Within TM, HfTa₂W₃ (Amm2) is found to have a density of states within about 0.2 eV of the Fermi level of 0.874 states/eV per atom. Within HSE06, Rh₃Zn (Pmmm) is found to have a density of states within about 0.2 eV of the Fermi level of 0.724 states/eV per atom and a mean Fermi velocity of 3.881 10⁵ m/s. Within optB88-vdW, Ag4TeSe5 (I4/m) is found to have a density of states within about 0.2 eV of the Fermi level of 0.460 states/eV per atom. PbGe (Cm) (at 3 GPa) was studied in HSE06, where its density of states within about 0.2 eV of the Fermi level equals 0.147 states/eV per atom. LuIr₃B₂ (P6/mmm) was studied in OFR2, where its density of states within about 0.2 eV of the Fermi level equals 0.316 states/eV per atom. Hf₂RuN₃ (Immm) was studied in r²SCAN, where its density of states within about 0.2 eV of the Fermi level equals 0.225 states/eV per atom. Ir₂Ni (Immm) was studied in LDA, where its density of states within about 0.2 eV of the Fermi level equals 1.077 states/eV per atom and its mean Fermi velocity equals 3.822 10⁵ m/s. Within PBEsol, AlP (P-6m2) is found to have a density of states within about 0.2 eV of the Fermi level of 0.313 states/eV per atom, a mean Fermi velocity of 11.46 10⁵ m/s and an energy relative to the zinc blende structure of 409.0 meV/atom.